Simulation summary

LAK predicts that a neutral V vacancy in rutile VO2 (P42/mnm) (24-atom cell, O-rich) (remark: doubtful: it includes the strain energy of another functional's geometry) has an E_f of -1.84 eV.

r2SCAN gives neutral H_i in trigonal WRe2 (P-3m1, No. 164) (24-atom supercell, W-rich conditions) (remark: doubtful: it includes the strain energy of another functional's geometry) an E_f of 0.26 eV.

MACE-MPA-0+D3(BJ) (machine-learned potential) predicts that neutral V_Ga in rhombohedral ordered Ga0.5Al0.5As0.5Sb0.5 (R3m, No. 160) (biaxial ε∥ = +0.8%, (0001) plane in the ordered lattice's basis, cell size 28 atoms, μi at pure-element values) has an E_f of 1.89 eV.

PBE gives neutral Li_i in cubic lithium fluoride (Fm-3m, No. 225) (54-atom supercell, Li-rich conditions) an E_f of 4.84 eV.

WC predicts that neutral H_i in orthorhombic ScNbH2 (Pmmm, No. 47) (32 atoms per supercell, pure elements as reference) (remark: doubtful: it includes the strain energy of another functional's geometry) has an E_f of -0.87 eV.

PBEsol+D3(BJ) predicts that neutral V_O (site 5 of 6) in triclinic SnSiGeO6 (P1, No. 1) (27 atoms per supercell, pure elements as reference) (remark: doubtful: it includes the strain energy of another functional's geometry) has an E_f of 4.02 eV.

revPBE gives neutral V_N in rocksalt titanium mononitride (Fm-3m, No. 225) (32-atom supercell, Ti-rich conditions) (remark: doubtful: it includes the strain energy of another functional's geometry) an E_f of -0.83 eV.

PBE predicts that a neutral Se vacancy (6-fold site) in a sheet of Sc4Se3Te3 (20-atom cell, from the pure elements) has an E_f of 3.92 eV.

vdW-DF-cx gives neutral Te_i in monoclinic BiSb3Se3Te3 (Cm, No. 8) (30 atoms per supercell, pure elements as reference) (remark: doubtful: it includes the strain energy of another functional's geometry) an E_f of 1.99 eV.

PBE+D3(BJ) gives neutral V_Sb in rhombohedral antimony tritelluride (R-3m, No. 166) (35-atom supercell, Te-rich conditions) an E_f of 1.28 eV.

LDA predicts that neutral V_Ag (next to 8 Ag, 2 In and 2 Sn) in tetragonal Ag9InSnSb (P4mm, No. 99) (24 atoms per supercell, pure elements as reference) (remark: doubtful: it includes the strain energy of another functional's geometry) has an E_f of 0.83 eV.

r2SCAN gives neutral V_H in delta-titanium dihydride (Fm-3m, No. 225) (48-atom supercell, Ti-rich conditions) an E_f of -0.06 eV.

MS2 predicts that neutral Sn_Au in half-Heusler YAuSn (24 atoms per supercell, pure elements as reference) (remark: doubtful: it includes the strain energy of another functional's geometry) has an E_f of 2.84 eV.

r2SCAN gives neutral V_Si in zincblende Si0.5Ge0.5 (54-atom supercell, Ge-rich conditions) (remark: doubtful: it includes the strain energy of another functional's geometry) an E_f of 2.75 eV.

PBEsol gives neutral V_In in trigonal Ag3In (P-3m1, No. 164) (36-atom supercell, Ag-rich conditions) an E_f of 0.20 eV.

PBEsol predicts that neutral V_O in rutile germanium oxide (P4_2/mnm, No. 136) (48-atom supercell, O-rich conditions) has an E_f of 4.60 eV.